| Crystal | Case | Functional | Remark | Mean bond length of O bound to 2 cations (at the polarization's negative face) [Å] | Mean Bader charge of O bound to 2 cations (at the polarization's negative face) [e] | Mean bond length of O bound to 3 cations (at the polarization's negative face) [Å] | Mean Bader charge of O bound to 3 cations (at the polarization's negative face) [e] |
|---|---|---|---|---|---|---|---|
| a free-standing (101) film of 5 cation layers cut from polar orthorhombic (Pca21) HfO2 | polar axis c, bare | r²SCAN+rVV10 | not checked against measurements; it may have no barrier to the lower form; only metastable | 1.98 | -1.24 | 2.12 | -1.30 |